First-principles data

monoclinic NaCuMgSnS4 [Pc] / HSE / computed band gap 2.5 eV